First-principles data

At the rev-vdW-DF2//r²SCAN+rVV10 level, the reaction Ru(C6H6)(chd·H)* + H2 → RuH(C6H6)(chd·H)* + H* (with that H on an atom that held the fragment, and then RuC12H16 leaves to the gas) on amorphous SiO2 with 4.1 OH per nm², carrying the product of O-H* + Ru(C6H6)(chd) → O-Ru(C6H6)(chd·H)* (1.45 nm² of surface per supercell) (remark: not checked against measurements; one patch of a glass that a learned potential made; the precursor's own reaction is doubtful; the reference surface relaxed to a lower form; the slab has a lower form) shows a reaction energy from the separated reactants to the adsorbed products of -0.05 eV, a reaction energy from the separated reactants to the separated products of 1.09 eV and a byproduct desorption energy, E_des of 1.15 eV.

According to scalar-relativistic LDA, the isolated neutral B–Cl diatomic system (lowest electronic state found, relative to the separated-atom limit) (remark: not checked against measurements) has an E_int at R = 0.7 Å of 99.51 eV, an E_int at R = 0.8 Å of 62.33 eV, an E_int at R = 0.9 Å of 36.15 eV, an E_int at R = 1 Å of 19.02 eV, an E_int at R = 1.1 Å of 8.279 eV and an E_int at R = 1.2 Å of 1.735 eV.

According to LAK on r²SCAN geometries, crystalline InAs (F-43m) containing 6.25 P_As impurities per hundred As sites (1.1×10²¹ cm⁻³) (ordered doping with neutral centers, lattice parameters constrained to undoped r2SCAN+rVV10 values, excluding spin-orbit coupling) (remark: not checked against measurements) has an E_V(doped) − E_V(undoped) with the host cores aligned of -0.023 eV, an unfolded weight at the valence band edge E_v of 99 %, an atom-projected weight of P at the valence band edge E_V of 3.9 %, a shift of the conduction band minimum on doping, referenced to the host atomic cores of -0.003 eV, a retained spectral weight at the conduction band minimum (CBM) of 100 % and an atom-projected weight of P at the conduction band edge E_C of 3.0 %.

According to HSE06 on r²SCAN geometries, an In atom (bonded to 5 O; 2.80 Å from the defect) at interstitial H (charge +1; as a hydroxyl; nearest metals In at 2.7 Å, In at 2.7 Å, In at 2.8 Å, In at 2.8 Å and In at 2.9 Å) in amorphous In-Ga-Zn oxide (In:Ga:Zn = 10:1:1) (remark: such values missed their lab check, which had only other elements; a learned potential made the glass) has a ¹¹⁵In quadrupolar coupling constant C_Q of -225 MHz.

At the one-shot HSE06 on r²SCAN+rVV10 orbitals and geometries level, a (11-20) slab in vacuum with 10 cation layers cleaved from bulk wurtzite ZnO (space group P6_3mc) (surface loading of 1 NH3 for every 29 Å² of each face) (remark: not checked against measurements; sensitive to the arrangement of H; the k-mesh can miss a band edge) shows an ionisation energy (mean of both faces) of 5.39 eV, an electron affinity averaged over both surfaces of 2.56 eV and a computed band gap E_g (counting any surface states) of 2.83 eV.

According to HSE06-D3(BJ)//r²SCAN+rVV10, the reaction Sc* + F* + HBr(g) → ScBr* + HF(g) at a top Sc atom (originally bonded to 5 F) on fivefold-coordinated site on ScF3(100) (periodic surface cell, 1.62 nm² in area) (remark: not checked against measurements) has a ΔE_rxn for the ligand-uptake step of -0.08 eV.

At the B2GP-PLYP-D3(BJ)//ωB97X-D3(BJ) level, the gas-phase dissociative ionization e⁻ + AlMe2(OSiMe3) → AlMe(OSiMe3) + CH3⁺ + 2 e⁻ (remark: not checked against measurements) shows a thermodynamic energy threshold E_thr at 0 K of 13.23 eV.

At the r²SCAN on HSE06 geometries level, Al_Si–C_i in 4H-CSi (4H polytype, charge 0, spin 1/2, on the quasi-cubic site of Si, about Cs symmetry, nucleus: C with 1 C at 1.28 Å, 2 Si at 1.80 to 1.98 Å and 1 Al at 2.17 Å, part of the defect and with the most spin, mean of 2 alike) (remark: in a test radical the isotropic part was over 25% off the all-electron value) shows an A_iso(¹³C) of 100 MHz and an axial component b of the carbon-13 hyperfine tensor (A∥ = a + 2b) of 28.7 MHz.

At the DFT (r2SCAN) level, an O atom (bonded to 3 In and 1 Ga; 3.37 Å from the defect) at interstitial H (charge -1; as H on metal; nearest metals Zn at 1.9 Å, In at 1.9 Å, In at 2.1 Å, In at 3.2 Å and In at 3.3 Å) in a-InGaZnO (In:Ga:Zn = 2:2:1) (remark: not checked against measurements; a learned potential made the glass; usually not the lowest form at this charge; without the cell's charged background, about 0.2 eV higher per unit of positive charge; with the core hole its sign may differ) shows an initial-state O 1s binding energy relative to the average for oxygen in the defect-free film of -0.45 eV and an initial-state O 1s core-level binding energy shift relative to the same atom in the defect-free structure of 0.08 eV.

At the B2GP-PLYP-D3(BJ)//ωB97X-D3(BJ) level, the gas-phase dissociative ionization e⁻ + Me2S2 → CH3SSCH2⁺ (rearranged) + H + 2 e⁻ (parent molecule: dimethyl disulfide) (remark: not checked against measurements) shows a thermodynamic energy threshold E_thr at 0 K of 10.76 eV.

At the PBEsol ΔSCF on r²SCAN geometries level, a Si atom (bonded to 4 O at 1.60 to 1.63 Å; 5.5 Å into the amorphous SiO2 from the electrode's outer plane) in a stack of Ru(0001)/amorphous SiO2/Ru(0001) with an excess of 1.1 O atoms nm⁻² (remark: atoms' shifts narrowly missed their lab check; one small model of the interface; the oxide's binding energies are probably too high) shows a Si 2p core-electron binding energy (CEBE) from the Fermi level, with one-line calibration to experiment of 103.18 eV.

At the DFT (r2SCAN) level, a Ga atom (bonded to 4 O; to 5 O without the defect; 2.53 Å from the defect) at interstitial H (charge +1; as a hydroxyl; nearest metals Zn at 2.4 Å, Ga at 2.5 Å, In at 2.6 Å, In at 2.9 Å and Ga at 3.0 Å) in a-InGaZnO (In:Ga:Zn = 3:2:1) (remark: not checked against measurements; a learned potential made the glass; without the cell's charged background, about 0.2 eV higher per unit of positive charge; with the core hole its sign may differ) shows an initial-state Ga 1s binding energy relative to the average for gallium in the defect-free film of 0.11 eV and an initial-state Ga 1s core-level binding energy shift relative to the same atom in the defect-free structure of 0.26 eV.

At the ωB97M-V//PBE0-D3(BJ) level, the gas-phase reaction ReO3(OiPr) → ReO3(OH) + propene (remark: not checked against measurements) shows a reaction enthalpy at 298 K of 81.9 kJ mol⁻¹, a reaction Gibbs free energy at 298 K and 1 bar of 29 kJ mol⁻¹, a reaction Gibbs free energy at 500 K and 1 bar of -10 kJ mol⁻¹ and a reaction Gibbs free energy at 700 K and 1 bar of -49 kJ mol⁻¹.

At the DFT-PBEsol level, a vacancy of Ti in C54 TiSi2 (Fddd) (remark: not checked against measurements) shows a change in defect formation energy at -1.5% volumetric strain under hydrostatic deformation of -53 meV, a change in defect formation energy at +1.5% volumetric strain under hydrostatic deformation of 45 meV, a strain-induced change in formation energy, (001) biaxial strain of -2% of -188 meV, a strain-induced change in formation energy, (001) biaxial strain of +2% of 99 meV, a change in defect formation energy at -1% strain under uniaxial stress along [100] of -55 meV and a change in defect formation energy at +1% strain under uniaxial stress along [100] of 43 meV.

At the RPBE level, Ti diffusing along the (11-21) grain boundary with symmetric tilt about [1-100] in hexagonal close-packed Ti (remark: the same calculation in r2SCAN missed its lab check) shows an energy barrier for titanium-vacancy migration parallel to [1-100] of 0.17 eV, an energy barrier for titanium-vacancy migration parallel to [11-2-6] of 0.17 eV and an E_m of the Ti self-interstitial along [1-100] of 0.55 eV.

At the LAK with a full core hole on r²SCAN geometries level, an O atom (of a hydroxyl; neighbours Zn at 2.08 Å (which has 4 O), Zn at 2.08 Å (4 O), Zn at 2.23 Å (4 O); H at 0.971 Å; 0.97 Å from the defect) at interstitial H (charge +1; as a hydroxyl; nearest metals Zn at 2.5 Å, Zn at 2.6 Å, Zn at 2.6 Å, Zn at 2.7 Å and Zn at 2.7 Å) in a-InZnO (In:Zn = 1:1) (remark: such values missed their lab check; a learned potential made the glass; the structure isn't a minimum in HSE06; includes a lasting rearrangement of the glass) shows a shift in the O K-edge absorption threshold with respect to the same atom without the defect of 2.08 eV and a shift of the intensity-weighted mean energy of the O K-edge absorption vs. the same atom with the defect absent of 0.75 eV.

At the transition-state theory on r²SCAN+rVV10 level, the reaction Si-O + NH3 → Si-NH2 + H-O of one molecule with one Si-O bond in amorphous SiO2 (OH/Si = 1/6, modeled as Si36O75H6) (one typical bond, r = 1.61 Å, θ(Si–O–Si) = 156°, nearest neighbors of attacked Si: 4 O, of leaving O: 2 Si) (remark: not checked against measurements; the glass is a bond-switching model; may be several orders of magnitude too high; no tunnelling or back reaction) shows a log10 of the rate constant in s⁻¹ from the pre-reaction complex at 25 °C of -18.2 and a log10 of the rate in s⁻¹, normalized per bond, at the equilibrium gas loading for 1 bar and 25 °C of -20.2.

At the scalar-relativistic ωB97M-V level, the isolated neutral F–Zr diatomic system (spin treatment: unrestricted, state: lowest found) (remark: unlike r2SCAN's) shows a number of excess majority-spin electrons at a distance of 1.1 Å of 1, a number of excess majority-spin electrons at a distance of 1.2 Å of 1, a number of excess majority-spin electrons at a distance of 1.5 Å of 1 and a number of excess majority-spin electrons at a distance of 1.6 Å of 1.

According to r²SCAN with semicore states, a Ga atom (bonded to 5 O at 1.87 to 2.06 Å) in amorphous Ga2O3 (defect-free, quenched sample 1) (remark: such values missed their lab check; a learned potential made the glass) has a ⁷¹Ga QCC (C_Q) of -12.2 MHz.

According to DFT-PBEsol, polar o-ZrO2 (Pca21) with 12.5% La on the cation sublattice, 3.12% compensating vacancies on the O sublattice and sequential dopant filling of neighboring cation planes normal to the a axis (stress: 0, cell: Zr28La4O62, polarization reversal path: lowest found without constraints, formula units switched: 32) (remark: not checked against measurements; a more distorted form of the stress-free polar phase is lower) has a polarization switching barrier of 60.9 meV per formula unit.

According to r²SCAN+rVV10, the band of the symmetric C-H stretch of CH2 bonded to C and N (the lower in wavenumber of 2 such; one mode per cell) at the reacting site after the step O-H* + Hf(NEtMe)4 → O-Hf(NEtMe)3* + HNEtMe on Si(100)-(2×1) surface made up of H–Si–Si–OH dimers with all OH groups on one side of the row (computational cell 1.2 nm² in area) (remark: not checked against measurements; this method's intensities are noisy on Si and Ge, and weak ones by twofold or more; the product may have lower forms) has an infrared intensity I_⊥ (per cell, field perpendicular to the surface plane) of 8.1 km/mol.

According to DFT (r2SCAN), the bound P–vacancy pair, with the vacancy on the Si site, in NiSi (No. 62) (P coordinated by 6 Ni and 2 Si, vacancy formation energy included, P referenced to P2 gas and removed Si to elemental Si) (remark: not checked against measurements) has an E_sol (no ZPE) of -0.80 eV and a ZPE-corrected solution energy of -0.77 eV.

According to PBEsol + Landauer transport, the Cu/Cu via interface, fcc (111) on both sides, with 12 N atoms/nm² at the interface (layers listed bottom-up, with close-packed rows aligned and the two leads in twin orientation) (remark: the same calculation in r2SCAN missed its lab check on sharp joins of pure metals; an idealized interface; a lower structure may exist) has an AR of 3.18 fΩ m², a R̄ of 78.0 % and a specific Landauer conductance (per unit area) of 0.2454 ×10¹⁵ S/m².

According to PBEsol on HSE06 geometries, N_O–V_Al in α-Al2O3 (charge -1, spin 1/2, about C1 symmetry, nucleus: N with 1 O at 1.42 Å and 2 Al at 2.00 to 2.01 Å, part of the defect and with the most spin) has an isotropic part of the nitrogen-14 hyperfine tensor of 30.9 MHz, a ¹⁴N dipolar HFCC A_dip (A∥ = A_iso + 2A_dip) of 39.8 MHz, a C_Q(¹⁴N) of -6.96 MHz and a local spin population from Voronoi analysis of 0.768 electrons.